| crystal | system | theory | magnetic moment within the TiO2's atomic spheres (at 8.35 fs) [μB] | magnetic moment within the TiO2's atomic spheres (at 17.23 fs) [μB] | magnetic moment within the TiO2's atomic spheres (at 26.5 fs) [μB] | magnetic moment within the TiO2's atomic spheres (at 36.37 fs) [μB] | magnetic moment within the TiO2's atomic spheres (at 50.58 fs) [μB] | magnetic moment within the TiO2's atomic spheres (at 63.08 fs) [μB] |
|---|---|---|---|---|---|---|---|---|
| initially bare TiN(100), then modified (N replaced by O: 5.6 per nm²) | recoil ejection of TiO2 from the surface, kick along the outward normal to the group TiO2 as a whole with ligands that it shared with its neighbours, which has 3 Ti-N and 8 O-Ti bonds to the surface and whose Ti lies 0.27 Å below the highest atom, 0.71 nm² cell at 0 K, one trajectory after a recoil of 17.42 eV | r2SCAN molecular dynamics | 0.00 | 0.98 | 1.05 | 0.83 | 0.31 | 0.68 |